Compound & Symmetry & Case & Method & Remark & Result & observed \\
\hline
VN & #109 & - & DFT-r2SCAN & - & lattice constant a 2.672 Å; lattice constant c 9.496 Å; density 6.362 g/cm³; mean distance to the nearest neighbour 2.045 Å; shortest distance between two atoms 2.045 Å & VN (Fm-3m): density 6.13 g/cm³ (298 K) \\
ZrTaSi & #129 & neutral B$_{i}$ center, 24-atom supercell, elemental reference states & optPBE-vdW & doubtful: it includes the strain energy of another functional's geometry & defect formation energy 1.10 eV & - \\
MnNiZn$_{6}$ & #123 & neutral V$_{Mn}$ center, periodic cell with 32 atoms & DFT-r2SCAN & - & mean outward shift of the defect site's first shell of neighbours -0.030 Å; largest shift of a host atom 0.130 Å & - \\
K$_{2}$TlGaF$_{6}$ & #148 & O$_{F}$ center, on 1 of 18 sublattice sites & DFT-r2SCAN & - & net spin moment of the cell 1 μB; largest spin moment on one atom 0.457 μB & - \\